| Compound | System | Method | Remark | Reaction energy (electronic) [eV] | Gibbs reaction energy at 200 °C, all gases at 1 bar each [eV] | Gibbs reaction energy at 300 °C, all gases at 1 bar each [eV] | Gibbs reaction energy at 400 °C, all gases at 1 bar each [eV] |
|---|---|---|---|---|---|---|---|
| reaction Co(iPr-amd)2(g) + Si2Cl6(g) → CoSi2(s) + 6 C2H4(g) + 4 HCN(g) + 6 HCl(g) | iPr-amd: N,N'-diisopropylacetamidinate | r²SCAN+rVV10//rev-vdW-DF2 | this method missed its lab check, putting depositions too far uphill | 16.76 | 4.93 | 2.78 | 0.65 |
| reaction ScCp3(g) + SiH3N(CH3)2(g) → ScSi(s) + 3 CpH(g) + CH3NCH2(g) + 1/2 H2(g) | - | rev-vdW-DF2 | this method missed its lab check, putting depositions too far uphill | 2.86 | 0.93 | 0.55 | 0.19 |
| reaction Ni(EtCp)2(g) + 39/5 H2(g) → Ni(s) + 28/5 C2H4(g) + 14/5 CH4(g) | - | RPBE//rev-vdW-DF2 | this method missed its lab check, putting depositions too far uphill | -3.42 | -3.18 | -3.32 | -3.44 |
| reaction 19 W(s) + W((CH3)3CN)2(N(CH3)2)2(g) → 4 W2N(s) + 12 WC(s) + 15 H2(g) | - | r²SCAN+rVV10//rev-vdW-DF2 | this method missed its lab check, putting depositions too far uphill | -1.70 | -12.39 | -13.88 | -15.39 |
| reaction 2 AlH3(N(CH3)3)(g) + 2 WOCl4(g) → W(s) + WO2Cl2(g) + 2 AlCl3(g) + 2 N(CH3)3(g) + 3 H2(g) | - | r²SCAN+rVV10//rev-vdW-DF2 | this method missed its lab check, putting depositions too far uphill | -4.32 | -6.99 | -7.51 | -8.03 |
| reaction Cu(hfac)(cod)(g) + 8 O3(g) + 5/2 H2(g) → Cu(s) + cod(g) + 5 CO2(g) + 8 O2(g) + 6 HF(g) | cod: 1,5-cyclooctadiene, hfac: hexafluoroacetylacetonate | optB88-vdW//rev-vdW-DF2 | this method missed its lab check, putting depositions too far uphill | -30.07 | -35.95 | -37.24 | -38.50 |
| reaction Cu(dmap)2(g) + [AlI3]2(g) + 3 H2(g) → CuAl2(s) + Hdmap(g) + CH3N(CH3)CH2C(CH3)O(g) + 6 HI(g) | Hdmap: 1-dimethylamino-2-propanol, dmap: 1-dimethylamino-2-propoxide | r²SCAN+rVV10//rev-vdW-DF2 | this method missed its lab check, putting depositions too far uphill | 6.00 | 3.22 | 2.70 | 2.19 |
| reaction Mo(N(CH3)2)4(g) + NH3(g) → MoN(s) + 4 CH3NCH2(g) + 7/2 H2(g) | - | rev-vdW-DF2 | this method missed its lab check, putting depositions too far uphill | 2.93 | -1.68 | -2.44 | -3.20 |
| the reaction IrCp(CO)2(g) + 11/4 O3(g) → Ir(s) + 3/4 CpH(g) + 5/4 CO2(g) + 2 CO(g) + 11/4 O2(g) + 1/4 H2O(g) | - | RPBE//rev-vdW-DF2 | this method missed its lab check, putting depositions too far uphill | -8.43 | -10.72 | -11.18 | -11.63 |
| deposition of ZrSi2(s) from ZrF4(g) and 2 Si2H6(g), releasing 2 SiF2(g) and 6 H2(g) | - | RPBE//rev-vdW-DF2 | this method missed its lab check, putting depositions too far uphill | 2.56 | -0.33 | -0.88 | -1.42 |
| reaction Co(CH2CHCH2)(CO)3(g) + 1/2 CH3OH(g) → Co(s) + 3/2 CH2CCH2(g) + 3/2 CO2(g) + 1/2 HCHO(g) | - | r²SCAN+rVV10//rev-vdW-DF2 | this method missed its lab check, putting depositions too far uphill | 1.53 | 0.11 | -0.15 | -0.41 |
| reaction of 5 Mo(C6H6)2(g) with 3 SiH3N(CH3)2(g) to give Mo5Si3(s), 10 C6H6(g), 3 CH3NCH2(g) and 6 H2(g) | - | r²SCAN+rVV10//rev-vdW-DF2 | this method missed its lab check, putting depositions too far uphill | -6.20 | -14.13 | -15.63 | -17.14 |
| reaction MoBr4 (gas) + 10/3 SiH3N(CH3)2 (gas) → MoSi2 (solid) + 4/3 SiHBr3 (gas) + 10/3 CH3NCH2 (gas) + 6 H2 (gas) | - | optB88-vdW//rev-vdW-DF2 | this method missed its lab check, putting depositions too far uphill | 1.55 | -2.68 | -3.41 | -4.14 |
| reaction Ni(iPr-amd)2(g) + Al(C2H5)3(g) → NiAl(s) + 2 CH3CH(CH3)NC(CH3)NC(CH3)CH3(g) + 3 C2H4(g) + 5/2 H2(g) | iPr-amd: N,N'-diisopropylacetamidinate | rev-vdW-DF2 | this method missed its lab check, putting depositions too far uphill | 2.13 | -2.42 | -3.22 | -4.00 |
| the reaction 2 Ta(CH3)3Cl2(g) + 13/4 [AlH(CH3)2]2(g) → Ta2Al(s) + 3/2 Al(CH3)3(g) + 4 Al(CH3)2Cl(g) + 13/2 CH4(g) | - | r²SCAN+rVV10//rev-vdW-DF2 | this method missed its lab check, putting depositions too far uphill | -5.34 | -9.18 | -10.03 | -10.86 |
| reaction 1/2 Pt(s) + PtF6(g) → 3/2 PtF4(s) | - | RPBE//rev-vdW-DF2 | this method missed its lab check, putting depositions too far uphill | -0.98 | 0.13 | 0.35 | 0.56 |
| reaction Ru(EtCp)(dmpd)(g) + 29/3 O3(g) → Ru(s) + 14 CO2(g) + 9 H2(g) + H2O(g) | dmpd: 2,4-dimethylpentadienyl | RPBE//rev-vdW-DF2 | this method missed its lab check, putting depositions too far uphill | -70.65 | -79.94 | -81.63 | -83.32 |
| the reaction 3/4 ZrSi2(s) + SiHCl3(g) → 5/2 Si(s) + 3/4 ZrCl4(g) + 1/2 H2(g) | - | rev-vdW-DF2 | this method missed its lab check, putting depositions too far uphill | -0.47 | -0.63 | -0.66 | -0.70 |
| the reaction 13/3 Al(CH3)3(g) + ZrF4(g) → ZrAl3(s) + 4/3 AlF3(g) + 13/2 C2H6(g) | - | RPBE//rev-vdW-DF2 | this method missed its lab check, putting depositions too far uphill | -3.89 | -3.32 | -3.30 | -3.26 |
| reaction 2 Ni(iPr-dad)2(g) + 5 Al(CH3)2Cl(g) → Ni2Al3(s) + 3/2 AlCl3(g) + 1/2 AlCl(g) + 17 C2H2(g) + 8 HCN(g) + 26 H2(g) | iPr-dad: 1,4-diisopropyl-1,4-diazabutadiene | RPBE//rev-vdW-DF2 | this method missed its lab check, putting depositions too far uphill | 55.32 | 17.58 | 11.21 | 4.77 |
| reaction Hf(N(CH3)2)4(g) + 4 SiH2I2(g) → HfSi2(s) + 2 SiI4(g) + 4 CH3NCH2(g) + 6 H2(g) | - | RPBE//rev-vdW-DF2 | this method missed its lab check, putting depositions too far uphill | 4.42 | -0.28 | -1.10 | -1.93 |
| deposition of NiSi2(s) from Ni(CH2CHCH2)2(g) and 2 Si2H6(g), releasing 2 SiH3CH2CHCH2(g) and 3 H2(g) | - | RPBE//rev-vdW-DF2 | this method missed its lab check, putting depositions too far uphill | -2.21 | -3.29 | -3.51 | -3.72 |
| molybdenum growth reaction MoCl5(gas) + 5/8 Si2H6(gas) → Mo(solid) + 5/4 SiCl4(gas) + 15/8 H2(gas) | - | optB88-vdW//rev-vdW-DF2 | this method missed its lab check, putting depositions too far uphill | -3.13 | -3.77 | -3.89 | -4.01 |
| reaction TiCpCl3(g) + 4/3 NH3(g) → TiN(s) + CpH(g) + 1/6 N2(g) + 3 HCl(g) | - | rev-vdW-DF2 | this method missed its lab check, putting depositions too far uphill | 2.16 | 0.72 | 0.49 | 0.27 |